First-principles data

Crystal, Symmetry, System, Method, Result
Hf2TiCN2, I4/mmm, -, PBE, density of states within about 0.2 eV of the Fermi energy 0.271 states/eV per atom
ScHgC2, P4/nmm, -, r²SCAN, density of states within about 0.2 eV of the Fermi energy 0.391 states/eV per atom
Co2AgAu, P-6m2, +0.75% uniaxial deformation along [1-100], PBEsol, density of states within about 0.2 eV of the Fermi energy 1.223 states/eV per atom; spin polarization around the Fermi energy -74.85 %; highest spin moment of any atom 1.862 Bohr magnetons; ΔE vs. the undeformed cell 0.367 meV atom⁻¹; σ_uniaxial (tensile > 0) 1.124 GPa
W2MoGeSi5, Cm, -, optB88-vdW, density of states within about 0.2 eV of the Fermi energy 0.118 states/eV per atom
rock-salt yttrium monosulphide, Fm-3m, -, r²SCAN, density of states within about 0.2 eV of the Fermi energy 0.439 states/eV per atom; average electron speed at the Fermi level 9.026 10⁵ m/s
Pb4C3Ge, P3m1, -, LAK, density of states within about 0.2 eV of the Fermi energy 0.255 states/eV per atom
TaWSe2Te2, P3m1, -, optB86b-vdW, density of states within about 0.2 eV of the Fermi energy 0.551 states/eV per atom
fluorite-type cobalt disilicide, Fm-3m, (111) in-plane biaxial strain of -1.5%, AM05, density of states within about 0.2 eV of the Fermi energy 0.330 states/eV per atom; average electron speed at the Fermi level 7.636 10⁵ m/s